Simulation summary

crystal	system	theory	nearest-neighbour O–Mo spacing (minimum) [angstrom]	net Bader charge of the O solute atom [e]	Voronoi cell volume of the O solute [Å3]
bcc Mo asymmetric Σ75 (3 -4 0)/(2 -11 10) GB, 52.2° misorientation, with interstitial O	MLIP stability rank 2/142 (rank 1 most stable), solute coverage 0.67 atoms/nm²	r2SCAN	2.08	-1.22	12.6